DFT results

When adsorbed CH3N(CH2)CH2 → adsorbed CH2N(CH2)CH2 + adsorbed H on η2-CuAl(001) with Al/Cu termination, lattice axes labelled so that b < c < a is calculated with optB88-vdW//rev-vdW-DF2 (remark: not checked against measurements), the reaction energy E_rxn, non-interacting separate adsorbates is 0.68 eV.
When Pb_{Zn} in ZnSe (charge 0, atom: Se with 3 Zn at 2.43 Å and 1 Pb at 2.85 Å, 2.9 Å from the defect) is calculated with HSE06 ΔSCF on r2SCAN geometries (remark: such values missed their lab check, which had only other elements), the ΔEB(Se 3d) relative to the perfect crystal is -0.42 eV.
We ran r2SCAN+rVV10//rev-vdW-DF2 on Cl* on F-precovered, Si-terminated tetragonal MoSi2(112) (16.9 F/nm²) (1.24 nm² cell) (remark: the same calculation in rev-vdW-DF2 missed its lab check on clean surfaces; the surface itself rearranges; the layer rearranges into a higher form than its reference, and a lower one may exist; the layer has a lower arrangement that the search missed; may include a further rebuilding of the surface) and found that its adsorbate binding energy (negative = attractive) is -2.59 eV and its ΔE_ads relative to the clean surface (positive = weaker adsorption) is 1.29 eV.
We ran rev-vdW-DF2 on r2SCAN+rVV10 geometries on one Ar atom in amorphous La2Si2O7 (at one cell's lowest site, centred 2.22 Å from the nearest atom of the undisturbed glass, closest contact Ar to O 2.84 Å) (remark: not checked against measurements; a learned potential made the glass; bonds of the glass change) and found that its incorporation energy relative to the isolated gas species (negative if bound) is 0.45 eV.
When the protonolysis reaction BCl2F(g) + HF(g) → BClF2(g) + HCl(g) is calculated with ωB97X-D3(BJ), the entropy change of the reaction at 298 K and 1 bar is 1.5 J/(mol K) and the zero-point vibrational energy contribution to the heat of reaction is -2.5 kJ/mol.
When an O atom (bonded to 2 Ga and 1 Zn; 3.61 Å from the defect) (the higher in coupling of 2 such) at an O vacancy (charge +2; the missing O was bonded to 4 Zn; nearest metals Zn at 2.2 Å, Zn at 2.6 Å, Zn at 2.8 Å, Ga at 3.1 Å and Zn at 3.3 Å) in amorphous Ga-Zn oxide (Ga:Zn = 1:2) is calculated with LAK on r2SCAN geometries (remark: such values missed their lab check; a learned potential made the glass; includes a lasting rearrangement of the glass), the ¹⁷O NMR quadrupolar coupling parameter C_Q is 5.31 MHz.
We ran HISS on the N_{O}-H_{i} complex in ZnO (net spin 1 μB at charge +3 and 0 μB at charge +2) (remark: one charge is never the lowest (negative U); the pair isn't bound at some charges; such values missed their lab check) and found that its Eem^vert (e⁻ capture, initial q = +3) is 1.25 eV and its vertical photoionization energy for hole emission from charge state +3 is 2.21 eV.
When the reaction B(C2H5)3(g) + H* → B(C2H5)2* + C2H6(g) (exchange with a surface group; the molecule's C atom bonds to the surface group's H atom, and the rest of the molecule stays on the surface) at a surface In atom on H-terminated InN(0001) (H on three top atoms in four, 1.30 nm² cell) is calculated with RPBE//r2SCAN+rVV10 (remark: not checked against measurements), the activation energy from the adsorbed state is 0.90 eV, the ΔETS with reactants at infinite separation as reference is 1.41 eV, the Ea,rev (from adsorbed products) is 1.14 eV and the overall energy barrier including desorption (largest rise from any state to a later one) is 1.41 eV.
We ran rev-vdW-DF2//r2SCAN+rVV10 on the reaction Zn(C2H5)2(g) → ZnC2H5* + C2H5* (dissociative adsorption) at the two atoms of one dimer (bare As and bare As) on clean GaAs(001) beta2(2x4) (the dimer is a top one, 2.55 nm² cell) (remark: not checked against measurements) and found that its E_ads before reaction (negative = bound) is -0.54 eV and its overall reaction energy, from the separated reactants to the product is -0.99 eV.
When the Ge_{Si}-O_{C} complex in 4H-SiC [P6_3mc] (4H polytype, charge +1, spin 1/2, on the hexagonal site of C and the quasi-cubic site of Si, about Cs symmetry, nucleus: C with 3 Si at 1.87 to 1.88 Å and 1 Ge at 1.93 Å, 1.93 Å from the atom with the most spin, mean of 2 alike) is calculated with DD-PBE0 on HSE06 geometries, the isotropic ¹³C hyperfine coupling constant is 6.30 MHz, the dipolar ¹³C hyperfine coupling constant T (A∥ = a_iso + 2T) is 3.80 MHz and the N↑ − N↓ in the atom's Voronoi cell is 0.040 electrons.
We ran ωB97M-V//ωB97X-D3(BJ) on gaseous Co(SiH3)(CO)⁺ (doublet, rearranged, cation of: carbonyl(silyl)cobalt) (remark: spin-contaminated) and found that its quartet–doublet electronic energy gap (EQ − ED) is 0.35 eV.
We ran PBEsol on Ti diffusion along the Σ5(210)[001] STGB in fcc Rh (remark: the same calculation in r2SCAN missed its lab check) and found that its activation energy for diffusion along [001] (including any defect formation energy) is 2.07 eV, its activation energy for diffusion along [1-20] (including any defect formation energy) is 2.39 eV, its activation energy difference relative to bulk diffusion, along the easiest direction is -2.01 eV and its activation energy in the easiest direction minus the bulk value, plus the segregation energy is -2.09 eV.
We ran HSE06-D3(BJ)//r2SCAN+rVV10 with a ωB97M-V cluster correction on the etch step (*Si)(*SiH)2Si• + SF4(g) → (*Si)(*SiH)2SiF + SF3(g) (the dangling bond taking F from SF4) on Si(110):H (1 H per top Si) (1.25 nm² cell) (remark: r2SCAN+rVV10 missed its lab check on barriers; semilocal DFT tends to lower or remove radicals' barriers) and found that its activation energy from the adsorbed state is 0.42 eV, its saddle-point energy relative to the separated-reactant asymptote is 0.23 eV and its overall energy barrier (largest increase from any state to a subsequent one, including desorption) is 0.42 eV.
When Hf-site-substituted SrHfO3 in the perovskite structure (2 Sn per 8 f.u.) (one quasi-random cell, stress-free, space group P21/m, pseudocubic axes a ≤ b ≤ c) is calculated with LDA (remark: the same calculation in PBEsol on the r2SCAN+rVV10 structure missed its lab check), the electronic contribution to the permittivity along a is 4.37, the b-axis optical permittivity is 4.41 and the c-axis electronic dielectric constant is 4.41.
When the protonolysis reaction RuF5(g) + CH3OH(g) → Ru(CH3O)F4(g) + HF(g) is calculated with ωB97X-D3(BJ), the Ru-O bond length in the first product (bond formed by the reaction) is 1.79 Å, the Mayer bond order of the first product's new ruthenium–oxygen bond is 1.19, the net atomic charge of Ru in the first product by Hirshfeld partitioning is 0.96 e, the d(H–F) of the new bond in the second product is 0.93 Å and the Mayer bond order of the new H-F bond in the second product is 0.97.
We ran r2SCAN+rVV10 on the band of the C-H stretch of CH bonded to two C and Hf (5 modes per cell) at the reacting site before the step O-Hf(C5H5)(NMe2)(OH)* + H2O → O-Hf(C5H5)(OH)2* + HNMe2 (earlier: HfCp(NMe2)3 binds at O-H and loses NMe2 as HNMe2, then H2O replaces the grafted group's NMe2 with OH, releasing HNMe2) on α-cristobalite SiO2(101) with 4.9 single silanols per nm² (1.6 nm² cell) (remark: not checked against measurements) and found that its IIR per cell (E ⊥ surface) is 1.3 km/mol.
When InAs (F-43m) with Sn on 3.12% of the As sites (5.6×10²⁰ cm⁻³) (periodic array of neutral dopants, at the undoped r2SCAN+rVV10 lattice, no spin-orbit coupling) is calculated with r²SCAN (remark: not checked against measurements), the impurity scattering potential for holes (rms matrix element times cell volume) at q = 0.52 Å⁻¹ and 0.24 eV from the valence band edge is 160 eV Å³.
We ran r2SCAN+rVV10//rev-vdW-DF2 on the reaction Cu(cod)* → Cu(cyclo[CCH2CH2CHCHCH2CH2CH])* + H* on Al/Cu-terminated θ-CuAl2(101) (cod: 1,5-cyclooctadiene) (remark: the same calculation in rev-vdW-DF2 missed its lab check) and found that its reaction barrier measured from the adsorbed reactant is 1.07 eV.
We ran rev-vdW-DF2 on the reaction TiBr4* → TiBr3* + Br* on Si-terminated C54-TiSi2(111) precovered with 5.9 I per nm² (1.36 nm² cell) (remark: this method missed its lab check on clean surfaces' barriers; the layer has a lower arrangement that the search missed; the layer rearranges into a higher form than its reference, and a lower one may exist; any barrier to entering the layer is left out; only an estimate, as no saddle converged) and found that its transition-state level on the energy profile, with the gas-phase reactant as zero is -0.19 eV.
When the Hf_{Al}-O_{N} complex in AlN (charge +1, spin 1/2, about C1 symmetry, nucleus: N with 4 Al at 1.88 to 1.89 Å, 3.55 Å from the atom with the most spin) is calculated with HSE06, the spin-up minus spin-down p occupation in the atom's PAW sphere is 0.030 electrons.
When the reaction Ru(cymene)(chd)* → Ru(cymene)* + chd* on Ru(0001) precovered with 10.1 H per nm² (1.59 nm² cell, chd: 1,3-cyclohexadiene, cymene: p-cymene) is calculated with harmonic transition-state theory on r2SCAN+rVV10//rev-vdW-DF2 (remark: the same calculation in rev-vdW-DF2 missed its lab check on clean surfaces' barriers; the layer rearranges into a higher form than its reference, and a lower one may exist; the search may have missed a lower arrangement of the layer; the path may rise further; any barrier to entering the layer is left out; only an estimate, as no saddle converged; may be too fast, as any rise to the separated fragments isn't counted), the common logarithm of the reaction probability per surface collision from the gas phase at 300 °C, layer blocking not included is -0.1.
We ran HSE06 on Ga on Al's site next to a vacancy of O in alpha-Al2O3 [R-3c] (charge -1, spin 1/2, about C1 symmetry, nucleus: O with 4 Al at 1.83 to 2.00 Å, 2.9 Å from the atom with the most spin) and found that its ¹⁷O principal hyperfine coupling constant (smallest in magnitude) is -34.1 MHz, its ¹⁷O principal hyperfine coupling constant (middle by magnitude) is -34.2 MHz, its principal component of A(¹⁷O) with the largest absolute value is -46.2 MHz and its core spin-polarisation contribution to A_iso(¹⁷O) is 2.53 MHz.
When an O atom (neighbours Ga at 1.82 Å (which has 4 O), Ga at 1.93 Å (5 O), In at 2.19 Å (5 O), Zn at 2.31 Å (5 O); 2.58 Å from the defect) at an O vacancy (charge +2; the missing O was bonded to 2 In, 1 Ga and 1 Zn; nearest metals In at 2.3 Å, Zn at 2.3 Å, In at 2.9 Å, Ga at 2.9 Å and Ga at 3.4 Å) in amorphous mixed oxide of indium, gallium and zinc in the atomic proportions 2:3:1 (1 eV broadening, energy scale calibrated to ZnO's measured peak) is calculated with r2SCAN with half a core hole (remark: not checked against measurements; a learned potential made the glass), the O K-edge σ_abs at peak 1 of 2 is 0.98 Mb and the X-ray absorption cross-section σ at the 2nd of 2 O K-edge peaks is 1.05 Mb.
When the recoil ejection of HfCl from the surface of non-crystalline HfO2 bearing 6.7 OH nm⁻², then with Cl in place of OH at 5.0 nm⁻² (kick along the outward normal to the group HfCl as a whole, which has 3 Hf-O and 2 Hf-Cl bonds to the surface and whose Hf lies 2.36 Å below the highest atom, 1.19 nm² cell at 0 K, one trajectory after a recoil of 13.25 eV, the departing fragment being the kicked atoms with any ligands that hung on them, less any that have broken away) is calculated with r2SCAN molecular dynamics (remark: may be off, as the trajectory didn't conserve energy well; a learned potential made the glass), the normal-component kinetic energy of the leaving fragment at 200.73 fs is 0.88 eV and the normal-component kinetic energy of the leaving fragment at 265.23 fs is 0.55 eV.
We ran B3LYP-D4/C-PCM with no outer waters on aqueous [Ag(C2HO4)(H2O)2] (distorted T-shaped, singlet, ligand bound by 1 carboxyl O, protonated at carboxyl O; ligand, in any protonation state: oxalate) and found that its Ag–O_carboxyl bond distance is 2.213 Å, its shortest Ag–O(aqua) bond length is 2.249 Å and its Ag–H2O bond length (max) is 2.553 Å.
When the Zr_{Ga}-O_{i} complex in monoclinic Ga2O3 (charge 0, spin 1/2, on the Ga site with 6 O at a mean 2.00 Å, about C1 symmetry, nucleus: Zr with 7 O at 2.05 to 2.24 Å, part of the defect, 2.08 Å from the atom with the most spin) is calculated with PBEsol on HSE06 geometries (remark: this charge is never the stable one; the isotropic part is numerically unsure by about 3 MHz; the isotropic part lacks core polarization), the ⁹¹Zr Fermi contact term A_iso is 12.5 MHz.
When a wurtzite-phase Al0.67Sc0.33N(0001) layer between two platinum (111) contacts held at the same potential (8 cation planes thick, ordered alloy with zigzag chains of the rarer cation, fcc Pt strained to fit the film, abrupt single-domain model, with 1 N removed and 1 O added for each outermost cation at its top interface, at the top electrode) is calculated with PBEsol with a finer k-mesh on r2SCAN+rVV10 geometries (remark: the same calculation in r2SCAN+rVV10 missed its lab check; a band edge is near the Fermi level in r2SCAN+rVV10, so carriers may spill into the film; includes any change in the interface's bonding), the electron barrier with polarization pointing away from the electrode minus that with it pointing toward the electrode is 1.71 eV.
We ran r²SCAN on Rh_{In} in InP (charge +2, atom: In with 4 P at 2.55 to 2.65 Å, 4.1 Å from the defect) and found that its net Bader charge on In in the ground state is 0.81 e and its Bader charge difference Δq of In (defective minus pristine crystal) is -0.01 e.
When Co(CO)(NO)* → Co(NO)* + CO* over CoAl(110) terminated by Al and Co, O precoverage 11.0 nm⁻² (0.91 nm² cell) is calculated with optB88-vdW//rev-vdW-DF2 (remark: the same calculation in rev-vdW-DF2 missed its lab check on clean surfaces' barriers; the surface itself rearranges; the program warned about an electronic state), the reaction barrier measured from the adsorbed reactant is 0.52 eV.
We ran r²SCAN on the Si_{In}-O_{i} complex in bixbyite In2O3 (charge -1, C1 symmetry, local vibrational mode: the 5th highest of 6 found about its light atoms, mostly of atoms other than the defect's Si and O) (remark: its lab check passed, but had no case like this; further local modes may be missing) and found that its Δω_harm (¹⁶O → ¹⁸O at the defect O) is -0.8 cm-1 and its harmonic ¹⁶O → ¹⁸O isotope shift for an O atom 2.48 Å from the defect O atom is -23.5 cm-1.
When a single Pd adatom on the bare anatase TiO2(101) surface is calculated with rev-vdW-DF2 (remark: the same calculation in r2SCAN+rVV10 missed its lab check on barriers), the hopping barrier along the easiest diffusion direction is 0.381 eV and the second-lowest directional hopping barrier for surface diffusion is 0.447 eV.
We ran TASK on substitutional P on the Si site near the Si3N4 surface covered with SiO2 (0.9 Å into the amorphous SiO2 from interface 2, at a site bonded to 1 N + 3 O) (remark: one site in one model; a metastable level in HSE06; the same calculation in HSE06 missed its lab check) and found that its ε(+1/0) − E_VBM, a-Si3N4 is 2.11 eV and its ε(0/-1) − E_VBM, a-Si3N4 is 1.90 eV.